DFT results

Sr2AuN (space group R-3m)
functional: r2SCAN+SOC
remark: doubtful
hole effective mass (harmonic mean over directions): 1.408 m₀

NaAgGa$_{2}$Te$_{4}$ (sodium silver gallium telluride) (space group I$\bar{4}$, #82)
functional: AK13
hole effective mass (harmonic mean over directions): 0.552 m₀

CdSn$_{2}$I$_{6}$ (cadmium tin iodide) (space group C2/m, #12)
functional: r2SCAN+D3(BJ)-ATM
hole effective mass (harmonic mean over directions): 0.739 m₀

SrCaAg$_{2}$O$_{4}$ (strontium calcium silver oxide) (space group P$\bar{1}$, #2)
functional: DFT-LDA
hole effective mass (harmonic mean over directions): 0.707 m₀

Lu2VBiO8 (space group I-4)
functional: BLYP+U
remark: doubtful
hole effective mass (harmonic mean over directions): 2.862 m₀

CdTl$_{2}$GeS$_{4}$ (space group I$\bar{4}$2m, #121)
functional: DFT-LDA
hole effective mass (harmonic mean over directions): 0.857 m₀

CsClF (space group I4/mmm, #139)
functional: vdW-DF2
remark: doubtful
hole effective mass (harmonic mean over directions): 5.334 m₀

Cs4Ca4AsPSb2 (space group I4mm)
functional: GGA-PBEsol
remark: doubtful
hole effective mass (harmonic mean over directions): 1.617 m₀